## tetragonal AlEr$_2$La [P4/mmm]
DFT (PBEsol) results
mean Fermi velocity: 0.850 10⁵ m/s
spin polarisation near the Fermi level: -73.42 %
largest spin moment on one atom: 2.503 μB